DFT results

Nb7MoC8 (Fm-3m)
functional: r²SCAN
energy of formation: -0.54 eV/atom

Ni2Te3O8 (P1)
functional: r2SCAN+U
energy of formation: -1.10 eV/atom

ordered RuGe0.5Si0.5 (P2_1)
functional: r²SCAN
energy of formation: -0.45 eV/atom

La-Cu-Cd compound La5CuCd2 (I4/mcm)
functional: PBEsol
energy of formation: -0.12 eV/atom

MgSi12C12 (P3m1)
functional: HSE06
energy of formation: -0.24 eV/atom

Y2NS (R-3m)
functional: r²SCAN
energy of formation: -2.10 eV/atom

copper gold aluminum oxide CuAuAl2O4 (P-6m2)
functional: r2SCAN+U
energy of formation: -2.27 eV/atom

Ga2TiO5 (Cmcm)
functional: HSE06
energy of formation: -2.39 eV/atom

magnesium tantalum oxide MgTa7O12 (R3)
functional: PBEsol
energy of formation: -2.52 eV/atom

Mg4GeO6 (R-3m)
functional: HSE06
energy of formation: -2.46 eV/atom

La6Ni3Pd3P16S (P-43n)
functional: r²SCAN
energy of formation: -1.09 eV/atom

Sr2EuMgSi2O8 (P2/c)
functional: r²SCAN
energy of formation: -3.24 eV/atom

palladium gold antimonide Pd6AuSb (Fm-3m)
functional: r²SCAN
energy of formation: -0.26 eV/atom

tantalum aluminum boride TaAlB4 (P6/mmm)
functional: PBEsol
energy of formation: -0.40 eV/atom

Ca9Sn3Si4O16I8 (P1)
functional: r2SCAN+rVV10
energy of formation: -2.59 eV/atom

CuBO2 (I-42d)
functional: HSE06
energy of formation: -1.59 eV/atom

Rb-Hg compound RbHg4 (I4/mmm)
functional: r²SCAN
energy of formation: -0.22 eV/atom

CuGaSi2P4 (I-42m)
functional: HSE06+D3
energy of formation: -0.30 eV/atom

strontium gallium sulfide SrGa2S4 (Fddd)
functional: HSE06
energy of formation: -1.32 eV/atom

La2YGa3Al2O12 (I41/acd)
functional: r²SCAN
energy of formation: -3.06 eV/atom

chalcopyrite MgSiAs2
functional: r²SCAN
energy of formation: -0.42 eV/atom

silver platinum oxide Ag2PtO3 (C2/m)
functional: r²SCAN
energy of formation: -0.36 eV/atom

Zn2PtO4 (P2/c)
functional: r²SCAN
energy of formation: -1.23 eV/atom

niobium vanadium oxide Nb6V3O11 (R-3m)
functional: r2SCAN+U
energy of formation: -2.34 eV/atom